Calculated properties

We ran r²SCAN+rVV10 on Bi₂CaO₄ (No. 12) and found that its κL along the highest-κ direction at 300 K (r2SCAN, BTE) is 6.35 W/mK.
We ran DFT-PBEsol on Cr₂Ge₃Ti₃ (No. 193) and found that its cell volume per atom is 14.1 Å^3/atom.
We ran r²SCAN+rVV10 on TlPb4LaSe6 (I41/amd) and found that its cell volume per atom is 29.6 Å^3/atom.
When Co₇Fe₈Ni (No. 123) is calculated with DFT-r2SCAN, the bulk modulus K is 198 GPa.